- Ge4 S1 Se3 in P-1, O interstitial defect (Oᵢ), ordered alloy: r2SCAN+rVV10 with HSE06 band edges (remark: a further charge may be stable; a lower state may be missing) highest stable charge q 0.00 e, lowest thermodynamically stable charge state -2 e
- Al8 As7 Sb1 in F-43m, Sr substitutional on Al (Sr_Al), ordered alloy, 16e Wyckoff site, 4-fold As coordination, average bond length 2.48 Å: HSE06 (remark: a further charge may be stable; not checked against measurements) highest stable charge q 0.00 e, lowest thermodynamically stable charge state -1 e
- luzonite Ga₃AlAs₄ in P-43m, Ba substitutional on Al (Ba_Al), ordered alloy: HSE06 (remark: not checked against measurements) highest stable charge q 1 e, lowest thermodynamically stable charge state -1 e
- Mg1 O2 Zn1 in Pmc2₁, Al substitutional on Mg (Al_Mg), ordered alloy: DD-RSH-CAM (remark: a further charge may be stable; this method missed its lab check) highest stable charge q 1 e, lowest thermodynamically stable charge state 0.00 e
- rock-salt PbSe in Fm-3m, interstitial F: DD-RSH-CAM (remark: a lower state may be missing; this method missed its lab check) highest stable charge q 0.00 e, lowest thermodynamically stable charge state -1 e
- rhombohedral Bi2Se3 in R-3m, interstitial Si: r2SCAN+rVV10 with HSE06 band edges (remark: a lower state may be missing; this method missed its lab check) highest stable charge q 4 e, lowest thermodynamically stable charge state 0.00 e
- GaAlSb2 in P-4m2, interstitial C, an ordered alloy: HSE06 (remark: a lower state may be missing; a charge may not be stable; this method missed its lab check) highest stable charge q 1 e
- monoclinic arsenic selenide, Nb substitutional on As (Nb_As), 4e site, 3-fold Se coordination, ⟨d⟩ = 2.43 Å: HSE06 highest stable charge q 2 e, lowest thermodynamically stable charge state -2 e
- indium antimonide (InSb), Li interstitial defect (Liᵢ): r2SCAN+rVV10 with HSE06 band edges (remark: a lower state may be missing; this method missed its lab check) highest stable charge q 1 e, lowest thermodynamically stable charge state 0.00 e
- 3R-molybdenum disulphide in R3m, Mn interstitial defect (Mnᵢ): HSE06 (remark: a lower state may be missing; this method missed its lab check) highest stable charge q 2 e, lowest thermodynamically stable charge state 0.00 e
- tetragonal PbTiO3 in P4mm, Cd on Ti's site: DD-RSH-CAM (remark: a further charge may be stable) highest stable charge q 0.00 e, lowest thermodynamically stable charge state -2 e
- Ga3AlP4 in P-43m, interstitial Mo, an ordered alloy: HSE06 (remark: a lower state may be missing; a further charge may be stable; this method missed its lab check) highest stable charge q 2 e, lowest thermodynamically stable charge state 0.00 e
- cubic scandia, Ce substitutional on Sc (Ce_Sc), substitutional site 8a, coordination number 6 with O ligands, mean bond length at the site 2.12 Å: DD-RSH-CAM (remark: not checked against measurements) highest stable charge q 1 e, lowest thermodynamically stable charge state 0.00 e
- Al1 As4 In3 in P-43m, Cd substitutional on Al (Cd_Al), ordered alloy: r2SCAN+rVV10 with HSE06 band edges (remark: this method missed its lab check) highest stable charge q 0.00 e, lowest thermodynamically stable charge state -1 e
- PZT 50/50 (Pb₂ZrTiO₆) in R3m, Ir substitutional on Ti (Ir_Ti): DD-RSH-CAM (remark: a charge may not be stable) highest stable charge q 5 e
- Mg1 Se4 Zn3 in P-43m, N interstitial defect (Nᵢ), ordered alloy: DD-RSH-CAM (remark: a lower state may be missing; a charge may not be stable; a further charge may be stable; the guest may have taken a host atom's site; this method missed its lab check) highest stable charge q 3 e
- stibnite Sb2S3 in Pnma, Y on Sb's site, on the 4c site with 5 S neighbours at a mean 2.70 Å: r2SCAN+rVV10 with HSE06 band edges (remark: a lower state may be missing; a further charge may be stable) highest stable charge q 2 e, lowest thermodynamically stable charge state -2 e
- Al4 As1 Sb3 in P-43m, Ir substitutional on Al (Ir_Al), ordered alloy: r2SCAN+rVV10 with HSE06 band edges (remark: a charge may not be stable) highest stable charge q 2 e
- alpha-arsenic tritelluride, Pd interstitial defect (Pdᵢ): HSE06 (remark: a lower state may be missing; a further charge may be stable; a charge may not be stable; this method missed its lab check) highest stable charge q 2 e
- magnesium aluminate spinel in Fd-3m, Li substitutional on Al (Li_Al): r2SCAN with HSE06 band edges (remark: a further charge may be stable) highest stable charge q 0.00 e, lowest thermodynamically stable charge state -2 e
- cubic dysprosia, Ni interstitial defect (Niᵢ): DD-RSH-CAM (remark: a lower state may be missing; a further charge may be stable; the carriers may be the host's own; a charge may not be stable; this method missed its lab check) highest stable charge q 4 e
- t-zirconium dioxide, Zn substitutional on Zr (Zn_Zr): r2SCAN with HSE06 band edges (remark: a further charge may be stable) highest stable charge q 0.00 e
- silicon carbodiimide nitride (Si₂CN₄) in Aea2, Ir substitutional on C (Ir_C): r2SCAN with HSE06 band edges (remark: a charge may not be stable; the carriers may be the host's own; a further charge may be stable) highest stable charge q 2 e, lowest thermodynamically stable charge state -4 e
- hexagonal germania, B substitutional on Ge (B_Ge): DD-RSH-CAM (remark: a further charge may be stable; this method missed its lab check) highest stable charge q 0.00 e
- Al1 As8 Ga7 in F-43m, Fe interstitial defect (Feᵢ), ordered alloy: DD-RSH-CAM (remark: a lower state may be missing; a further charge may be stable; this method missed its lab check) highest stable charge q 2 e, lowest thermodynamically stable charge state 0.00 e
- inverse spinel zinc orthostannate in P4₁22, Ar interstitial defect (Arᵢ): HSE06 (remark: the carriers may be the host's own; a lower state may be missing; the guest may have taken a host atom's site; a further charge may be stable; this method missed its lab check) highest stable charge q 2 e
- HfZrO4 in P21, Re on Zr's site, an ordered alloy: r2SCAN with HSE06 band edges (remark: a further charge may be stable) highest stable charge q 3 e, lowest thermodynamically stable charge state -5 e
- MgZnSe2 in P-4m2, interstitial Au, an ordered alloy: r2SCAN+rVV10 with HSE06 band edges (remark: a lower state may be missing; a further charge may be stable) highest stable charge q 1 e, lowest thermodynamically stable charge state -1 e
- rhombohedral BTO, S substitutional on O (S_O): HSE06 (remark: a further charge may be stable) highest stable charge q 4 e, lowest thermodynamically stable charge state 0.00 e
- zinc-blende ZnS, La substitutional on Zn (La_Zn): r2SCAN with HSE06 band edges (remark: a further charge may be stable; this method missed its lab check) highest stable charge q 1 e, lowest thermodynamically stable charge state 0.00 e
- hafnia (HfO₂) in P4₂/nmc, Li substitutional on Hf (Li_Hf): r2SCAN with HSE06 band edges (remark: a further charge may be stable) highest stable charge q 2 e, lowest thermodynamically stable charge state -3 e
- Al substituting for Se in free-standing monolayer 1T-PtSe₂: HSE06 highest accessible stable charge state q 1 e, minimum stable charge state -1 e